B4AsP3 in P63mc; r2SCAN+rVV10; crystallographic density D_x 3.62 g cm⁻³; formation energy with respect to competing phases 22 meV/atom; energy of cohesion 5.24 eV per atom